DFT results

Formula & Space group & System & Method & Result \\
\hline
MgLa2HfO6 & - & (11-20)-oriented film, thickness ~11 Å, S replacing the outermost O atoms & SG4 & electron affinity 3.7 eV \\
RuCu2O5 & C2/m & neutral point defect Va_{Cu} (5-fold site), periodic cell with 32 atoms & DFT-PBEsol & density of states within about 0.4 eV of the Fermi level 0.570 states/eV per atom \\